Calculated properties

Compound & Space group & Functional & Result \\
\hline
Y$_{5}$Ga$_{2}$Pb$_{13}$ & No. 25 & DFT (r2SCAN) & shear modulus 15 GPa; Young's modulus 41 GPa \\
In$_{3}$HfO$_{6}$ & No. 148 & DFT (r2SCAN) & shear modulus 44 GPa; Young's modulus 121 GPa \\
Mg$_{3}$ZnGe$_{4}$As$_{8}$ & No. 81 & r²SCAN+rVV10 & shear modulus 32 GPa; Young's modulus 81 GPa \\
CdNiPd2O6 & Cmmm & r²SCAN+U & shear modulus 74 GPa; Young's modulus 199 GPa \\
NbTeI & No. 160 & r²SCAN+rVV10 & shear modulus 23 GPa; Young's modulus 59 GPa \\
BaPd$_{3}$Hf$_{4}$O$_{12}$ & No. 204 & r²SCAN+rVV10 & shear modulus 100 GPa; Young's modulus 261 GPa \\
BaRu$_{2}$H$_{6}$ & No. 227 & DFT (r2SCAN) & shear modulus 52 GPa \\
HfGeSi & No. 63 & r²SCAN+rVV10 & shear modulus 90 GPa; Young's modulus 219 GPa \\
CaCd3O4 & Pm-3m & r²SCAN+rVV10 & shear modulus 64 GPa; Young's modulus 167 GPa \\
LiCa$_{2}$In & No. 225 & DFT (r2SCAN) & shear modulus 20 GPa; Young's modulus 50 GPa \\
Ag$_{2}$SiO$_{3}$ & No. 19 & DFT (r2SCAN) & shear modulus 19 GPa; Young's modulus 55 GPa \\
Pb$_{8}$Bi & No. 139 & DFT (r2SCAN) & shear modulus 9 GPa; Young's modulus 26 GPa \\
Fe$_{3}$Ge$_{4}$Sb$_{3}$ & No. 229 & DFT (r2SCAN) & shear modulus 96 GPa; Young's modulus 193 GPa \\
Cu$_{2}$Al$_{3}$ & No. 194 & DFT (r2SCAN) & shear modulus 33 GPa; Young's modulus 89 GPa \\
calcium-intercalated graphite (CaC$_{6}$) & - & DFT (r2SCAN) & shear modulus 113 GPa; Young's modulus 276 GPa \\
Mg$_{4}$ThS$_{6}$ & No. 63 & DFT (r2SCAN) & shear modulus 46 GPa; Young's modulus 115 GPa \\
Lu5CN4 & I4/mmm & DFT (r2SCAN) & shear modulus 133 GPa; Young's modulus 318 GPa \\
TaNb$_{5}$InSb & No. 99 & DFT (r2SCAN) & shear modulus 63 GPa; Young's modulus 168 GPa \\
HfTaMoTc & No. 216 & DFT (r2SCAN) & shear modulus 77 GPa; Young's modulus 207 GPa \\
Ag$_{2}$SnCl$_{6}$ & No. 162 & r²SCAN+rVV10 & shear modulus 9 GPa; Young's modulus 26 GPa \\
CuCdGe$_{3}$As$_{5}$ & No. 1 & r²SCAN+rVV10 & shear modulus 37 GPa; Young's modulus 95 GPa \\
Tl3LaIn6Sn6Te18 & R32 & r²SCAN+rVV10 & shear modulus 6 GPa; Young's modulus 16 GPa \\
ZrAuIn & No. 216 & DFT (r2SCAN) & shear modulus 56 GPa; Young's modulus 145 GPa \\
Heusler ScPd$_{2}$Sn & - & DFT-PBEsol & shear modulus 38 GPa; Young's modulus 105 GPa \\
CdZnSb4 & P212121 & r²SCAN+rVV10 & shear modulus 20 GPa; Young's modulus 52 GPa \\
TlBiO$_{2}$ & No. 15 & DFT (r2SCAN) & shear modulus 12 GPa; Young's modulus 29 GPa \\
Ag$_{2}$ZnTiSe$_{4}$ & No. 121 & DFT (r2SCAN) & shear modulus 12 GPa; Young's modulus 33 GPa \\
Pd$_{3}$S$_{2}$ & No. 155 & DFT (r2SCAN) & shear modulus 34 GPa; Young's modulus 93 GPa \\
Sn2O & R-3m & DFT (r2SCAN) & shear modulus 16 GPa; Young's modulus 42 GPa \\
Ag$_{2}$HgZn$_{2}$ & No. 139 & r²SCAN+rVV10 & shear modulus 26 GPa; Young's modulus 71 GPa \\
CdIr$_{2}$O$_{4}$ & No. 227 & DFT (r2SCAN) & shear modulus 39 GPa; Young's modulus 110 GPa \\
GeSeS & No. 24 & r²SCAN+rVV10 & shear modulus 16 GPa; Young's modulus 39 GPa \\